Simulation summary

the reaction Ru(dmbd)(CO)3* + O* → Ru(CH3C(CH)C(CH2)CH3)(CO)3* + OH* on Ru(10-11), dmbd: 2,3-dimethylbutadiene / r2SCAN+rVV10//rev-vdW-DF2 (remark: this method puts whole depositions too far uphill) / reaction energy E_rxn, non-interacting separate adsorbates 0.10 eV
reaction acac* → CH3C(CH)O* + CH3CO* on Mo(110), acac: acetylacetonate / r2SCAN+rVV10//rev-vdW-DF2 (remark: not checked against measurements) / reaction energy E_rxn, non-interacting separate adsorbates -0.48 eV